Computed values

Compound	Symmetry	System	Functional	Remark	Result
monoclinic hafnia	-	F in an interstitial position, net spin 1 μB at charge 0 and 0 μB at charge -1, in a metastable form at charge 0	HSE06	from an extrapolated curve; such values missed their lab check	Franck–Condon energy EFC in final charge state 0, from the ground-state geometry of initial charge state -1 1.39 eV; Huang–Rhys factor in charge state 0, starting from the geometry of charge state -1 42
IGZO	P2/m, no. 10	Rh incorporated on the Ga sublattice, with its cations ordered, net spin 2 μB at charge 0 and 1 μB at charge -1	r2SCAN	one charge would lose its carrier to a band; such values missed their lab check	Franck–Condon energy EFC in final charge state 0, from the ground-state geometry of initial charge state -1 0.90 eV; Huang–Rhys factor in charge state 0, starting from the geometry of charge state -1 39; effective vibrational quantum ħΩ at charge 0 along the generalized coordinate Q between charge states 0 and -1 18 meV; effective vibrational quantum ħΩ at charge -1 along the generalized coordinate Q between charge states 0 and -1 19 meV; PL FWHM (0 K, hole capture, initial charge -1) 0.40 eV